Simulation summary

Crystal; Symmetry; Case; Theory; Result; measured
ZrO2; Pca21; (100) surface, thickness t = 5.3 Å; PW91; electron affinity χ 3.56 eV; ZrO2 (phase not stated): electron affinity 2.07 eV
CdHfO3; R3c; -; PBE0; "calculated max. energy gap near E_F 4.820 eV; calculated energy separation between the highest filled and lowest empty states 4.820 eV"; -